Formula; Space group; Functional; Elastic shear modulus [GPa]; Modulus of elasticity [GPa]
Sm2YAu3Sb4; R-3m, no. 166; r2SCAN; 23; 62
La2AsO2; P-3m1, no. 164; r2SCAN; 32; 87
Ti3Fe5Ge2; R-3m, no. 166; r2SCAN; 145; 358
SnTe3; P4/nmm; r2SCAN; 10; 27
NaSn30MoSe32; Cm, no. 8; r²SCAN+rVV10; 18; 45
CsHf2Ti4GaSi9Te2; P-4m2, no. 115; r2SCAN; 71; 170
Na2Sc3Cu4Sn4; R-3m, no. 166; r²SCAN+rVV10; 38; 92
MgV4O10; P-1, no. 2; r²SCAN+U; 51; 125
CoNi5; P4/mmm, no. 123; r2SCAN; 107; 276
NaPdIn2; Fm-3m, no. 225; r2SCAN; 21; 57
KScMo12S26; P-6; r2SCAN; 16; 41
copper(I) perrhenate; Cmcm, no. 63; r2SCAN; 16; 42
Ca2TeSe; Pmmn; r²SCAN+rVV10; 32; 77
La6Pd16In7; Fm-3m, no. 225; r2SCAN; 28; 78
Sn3GeS8; P-4; r²SCAN+rVV10; 12; 30
KGd(CO3)2; R-3; r2SCAN; 18; 47
UAl2Si; P4/mmm, no. 123; r2SCAN; 78; 187
Pd13Be11Ga2; Cmmm, no. 65; r2SCAN; 44; 121
Fe7Co11; Cmmm, no. 65; r2SCAN; 116; 291
Ba4SrGe3; I4/mcm, no. 140; PBEsol; 16; 40
La2BC; C2/m; r2SCAN; 17; 44
BaMgSe2; Pnma, no. 62; r²SCAN+rVV10; 20; 52
Ti10V2Mo4N15; I4/mmm, no. 139; r2SCAN; 184; 458
Mg2HgTe3; Cc, no. 9; r²SCAN+rVV10; 13; 35
Hg2In3AlSn2P8; P-4, no. 81; r²SCAN+rVV10; 35; 90
1T-vanadium(IV) sulfide; P-3m1, no. 164; r²SCAN+rVV10; 32; 76
KSiAsTe; P2_1/c, no. 14; r2SCAN; 11; 27
Na2SbOF5; Pmn2_1, no. 31; r²SCAN+rVV10; 12; 34
AgCuIn2Se4; I-4, no. 82; r2SCAN; 18; 49
Na8Th3ZrTe12; C2, no. 5; r2SCAN; 16; 40
Lu2IrO6; P4_2/mnm, no. 136; r2SCAN; 71; 188
Zn2SnSiN4; Pmn2_1, no. 31; r2SCAN; 93; 237